Calculated properties

crystal & space group & case & method & total magnetic moment change ΔM upon vacancy formation [Bohr magnetons] \\
\hline
Cd$_4$Te$_3$Se & Pmm2, orthorhombic & neutral missing selenium atom (v$_{\mathrm{Se}}$) & r2SCAN+rVV10 & 0.00 \\
AgScTe$_2$ & P$\bar{4}$2$_1$m, tetragonal & neutral missing silver atom (v$_{\mathrm{Ag}}$) & r2SCAN+rVV10 & 0.00 \\
Cs$_3$La$_3$HgCd$_2$Se$_9$ & Cmcm, orthorhombic & neutral missing selenium atom (v$_{\mathrm{Se}}$) & r2SCAN+rVV10 & 0.00 \\
CrVO4-type InVO$_4$ & - & neutral missing indium atom (Va$_{\mathrm{In}}$) & r2SCAN+rVV10 & 1 \\